WC gives La2AgAuSn4 (Amm2) (on the lattice of La2AgAuGa4) a calculated energy band gap of 0.00 eV.
HSE06 predicts that CsCl-type ruthenium aluminide (+1.6% biaxial strain in the (110) plane, other dimensions held) has a N(E) within ~0.2 eV of EF of 0.647 states/eV per atom, a mean magnitude of the group velocity on the Fermi surface of 6.542 10⁵ m/s, a strain-induced change in total energy of 10.93 meV per atom and an average of the two in-plane principal stresses (tension taken as positive) of 7.894 GPa.
HSE06 gives Be₈HfTa₃ (Fmmm) a N(E) within ~0.4 eV of EF of 0.265 states/eV per atom.
vdW-DF2 gives V₅S₄ (I4/m) (+1% uniaxial strain along [001], other dimensions held) a N(E) within ~0.2 eV of EF of 0.683 states/eV per atom.
SevenNet-0 (machine-learned potential) predicts that TaRuPd₄ (F4̄3m) has a lowest zone-center optical phonon frequency (negative if imaginary) of -103.2 cm^-1.
r2SCANh gives SnPbGe4Si10 (Amm2) (-0.75% biaxial strain in the (010) plane) a calculated energy band gap of 0.98 eV.
HSEsol predicts that Nb₅Cu₂ (I4/mmm) has a volume of 16.0 A^3/atom.
PET-OMat-S (machine-learned potential) gives Zr2Ru3PdSi2Ge (Amm2) a bulk modulus B of 186 GPa.
PBEsol gives Nb₅Se₄ (I4/m) a N(E) within ~0.2 eV of EF of 0.533 states/eV per atom.
DD-RSH-CAM predicts that AgCuAl₂S₄ (I4̄2m) (+1.5% biaxial strain in the (001) plane) has a calculated energy band gap of 3.03 eV.
PBEsol+SOC gives L12 FePt₃ (Pm3̄m) (-1.6% biaxial strain in the (001) plane) (remark: not the ground state) a calculated energy band gap of 0.00 eV.
PET-MAD-S 1.6 (machine-learned potential) gives KCd₂Hg₂Sb₃ (R3̄m) a bulk modulus B of 26 GPa.